r2SCAN gives Ta7Nb8C16Bi (P-1) a calculated band gap of 0.0 eV.
DD-r2SCANH with spin-orbit coupling gives Ca3GaN3 (P63/m) a calculated band gap of 2.3 eV.
HSE06 gives Ti2SrO5 (Pnma) a calculated band gap of 4.8 eV.
HSE06 gives MoRh15Co8S32 (R-3m) a calculated band gap of 1.1 eV.
HSE06 predicts that AlGa23Zn24O24N24 (Cm) has a calculated band gap of 1.8 eV.
HSE06 predicts that AgZnGaSe3 (I-42d) has a calculated band gap of 1.5 eV.
HSE06 predicts that strontium magnesium tetrafluoride (SrMgF4) (Cmc2_1) has a calculated band gap of 9.2 eV.
an optimally tuned hybrid with spin-orbit coupling gives NASICON-type PbTi4P6O24 a calculated band gap of 5.6 eV.
r2SCAN0 predicts that Sr16Si7O32N (P1) has a calculated band gap of 4.6 eV.
r2SCAN+rVV10 gives monosodium cyanamide (NaCN2H) (Pbcm) a calculated band gap of 4.7 eV.
In experiments on AgGaSe2 (I-42d), the band gap is 1.8 eV (chalcopyrite, 298 K, direct). an optimally tuned hybrid with spin-orbit coupling gives chalcopyrite AgGaSe2 (I-42d) a calculated band gap of 1.7 eV.
r2SCAN gives NiHf5Sb3 (P6_3/mcm) a calculated band gap of 0.0 eV.